DFT results

r²SCAN+rVV10 predicts that As₈Te₃ (space group R-3m, #166) has a bulk modulus of 40 GPa.

r2SCAN meta-GGA predicts that LaScZn2Al2 (space group P-3m1) (remark: metallic, and in good metals electrons carry most of the heat) has a bulk over shear modulus of 1.31, a longitudinal sound speed of 5.53 km/s, a transverse sound speed of 3.40 km/s, a mean sound speed of 3.75 km/s, a Debye temperature of 406 K and a minimum lattice thermal conductivity of 0.91 W/(m K).

r2SCAN meta-GGA predicts that KClF₄ (space group I4/mcm, #140) has a shear modulus of 8.4 GPa, a Young's modulus of 22.7 GPa, a Poisson ratio of 0.35, a density of 2.50 g/cm³, a hydrostatic bulk modulus of 24.4 GPa and a universal anisotropy index of 0.70.

HSE06 hybrid DFT gives Cs2BaU2O7 (space group I4/mmm) a calculated least direct gap of 3.75 eV.

r²SCAN+rVV10 predicts that IrIn₆Bi₂ (space group Amm2, #38) has a mean Bader charge (Ir) of -1.34 e, a mean Bader charge (In) of 0.33 e and a mean Bader charge (Bi) of -0.33 e.

r²SCAN+rVV10 predicts that SeS (space group C2) has a mean Bader basin volume (Se) of 28.7 Å³ and a mean Bader basin volume (S) of 25.6 Å³.

r²SCAN+rVV10 predicts that TlRhO2 (space group P21/m) has a formation energy of -0.8 eV/atom.

r²SCAN+rVV10 gives Cs2Hg3Ge2S8 (space group P-1) a distance to the next valence band of 0.03 eV.

r2SCAN meta-GGA gives Ca₃Ga₄Al₇ (space group C2/m, #12) a unscreened plasma energy of free electrons of 3.77 eV, a least unscreened plasma energy over polarisations of 3.24 eV, a lowest plasmon of 13.87 eV, a plasmonic quality −ε1/ε2 at 633 nm of 0.04, a sunlight absorbed by an opaque piece of 34 % and a daylight through a 10 nm film of 14 %.

r2SCAN meta-GGA gives NdNiSb2 (space group P4/nmm) a colour CIELAB (L*) of 73, a colour CIELAB (a*) of 2, a colour CIELAB (b*) of -6 and a colour CIELAB (C*) of 6.

r2SCAN meta-GGA predicts that Sc2Hf3ZrN6 (space group C2/m) has a bulk modulus of 254 GPa.

r2SCAN meta-GGA predicts that diopside (CaMgSi₂O₆) (space group C2/c, #15) has an electron mass (at 33° from c) of 0.43 m_e, an electron mass (along b) of 0.47 m_e and an electron mass (at 33° from the normal to the bc plane) of 0.50 m_e.